Simulation summary

HISS predicts that a Si dangling bond (backed by three Si) near the interface of SiO2 on Si(001) (0.7 Å into the Si from interface 2, total charge 0, reaction: Si-F + H2O → Si-OH + HF) (remark: one path at one site in one model; not checked against measurements) has an Ea,fwd of 1.27 eV, a reverse barrier of 1.03 eV and a reaction energy (negative = exothermic) of 0.25 eV.

HISS predicts that a Si dangling bond (backed by two Si and one O) near the interface of HfSiO4 on Si(001) (0.7 Å into the Si from interface 1, the upper (001) face of Si against HfSiO4, total charge 0, reaction: Si• + HF → Si-F + H) (remark: one path at one site in one model; the released atom ends up bonded, not free; not checked against measurements) has an Ea,fwd of 1.18 eV, a reverse barrier of 2.06 eV and a reaction energy (negative = exothermic) of -0.89 eV.

r2SCAN+rVV10 gives an O vacancy near the interface of amorphous SiO2 on monolayer MoS2 (4.5 Å into the amorphous SiO2 from interface 1, total charge +1, reaction: Si-H-Si → Si-Si + H on a nearby anion) (remark: one path at one site in one model; not checked against measurements) an Ea,fwd of 2.08 eV.

HSE06 gives a trivalent silicon defect bonded to three oxygen atoms near the interface of SiO2 on the polar faces of 4H-SiC (4.6 Å into the amorphous SiO2 from interface 1, the Si face, (0001), of 4H-SiC against SiO2, total charge 0, reaction: Si• + H2S → Si-SH + H) (remark: one path at one site in one model; an end point may not be fully relaxed; the path dips below its start; not checked against measurements) an Ea,fwd of 0.36 eV and a reaction energy (negative = exothermic) of 0.28 eV.

r2SCAN gives a Si dangling bond (backed by three N) near the interface of Si3N4 on the polar faces of Al0.25Ga0.75N (5.1 Å into the amorphous Si3N4 from interface 2, the N face, (000-1), of Al0.25Ga0.75N against Si3N4, total charge 0, reaction: Si-H → bare Si + H on a nearby anion) (remark: one path at one site in one model; not checked against measurements) an Ea,fwd of 2.08 eV, a reverse barrier of 0.62 eV and a reaction energy (negative = exothermic) of 1.46 eV.

HISS predicts that near-interface V_O, SiO2 on the polar faces of GaN (1.2 Å into the amorphous SiO2 from interface 1, the Ga face, (0001), of GaN against SiO2, total charge 0, reaction: the O vacancy + H2 → 2 H on its cations) (remark: one path at one site in one model; not checked against measurements) has an Ea,fwd of 1.55 eV, a reverse barrier of 2.83 eV and a reaction energy (negative = exothermic) of -1.28 eV.

r2SCAN gives Ge_2O≡Ge dangling bond near the Ge(001)/GeO2 interface (0.9 Å into the Ge from interface 1, total charge 0, reaction: among the atoms of Ge-Cl + H2O, a step that breaks Ge-Cl and O-H and forms Ge-O, Ge-Cl, Ge-O and O-H) (remark: one path at one site in one model; a more direct path may be much lower; may include a change elsewhere in the stack; more than one step, with one saddle converged; not checked against measurements) an Ea,fwd of 0.67 eV and a reverse barrier of 0.85 eV.

r2SCAN+rVV10 predicts that a Ga dangling bond back-bonded to three N atoms near the interface of SiO2 on the polar faces of Al0.25Ga0.75N (0.6 Å into the Al0.25Ga0.75N from interface 1, the metal face, (0001), of Al0.25Ga0.75N against SiO2, total charge 0, reaction: Ga• + H2O → Ga-OH + H) (remark: one path at one site in one model; the released atom ends up bonded, not free; more than one step, with one saddle converged; not checked against measurements) has an Ea,fwd of 1.60 eV.